First-principles data

Formula	Space group	Case	Method	Remark	Result
intermetallic Cr2PtAu5	#139	-	r2SCAN	-	lowest zone-center optical phonon frequency (negative if imaginary) 62.28 cm-1
Mg4CsPAs2	#123	P = 1.5 GPa	PBEsol	-	atomic volume 24.5 Å³/atom
Ag2GeSiTe4	Fmm2	-	revTPSS	doubtful: it includes the strain energy of another functional's geometry	heat of formation 0.05 eV per atom
tetragonal CuSrO2	-	(001) biaxial strain, ε = -1.6%	HSE06	-	density of states within about 0.2 eV of the Fermi energy 0.134 states/eV per atom; energy difference ΔE with respect to the unstrained lattice 8.010 meV atom⁻¹; half-trace of the in-plane stress tensor (compression negative) -6.267 GPa